Simulation summary

[r2SCAN+rVV10] rock-salt SnTe [Fm-3m]: density = 6.46 g/cm³, energy above competing phases = -39 meV/atom, cohesive energy = 3.27 eV/atom [expt.: density 6.478 g/cm³, cohesive energy 568 kJ/mol (heats of formation)]
[r2SCAN] Mg5Ag4Bi [P4/mmm]: density = 6.40 g/cm³, energy above competing phases = 60 meV/atom, cohesive energy = 2.40 eV/atom, states at Fermi level = 0.28 per eV per atom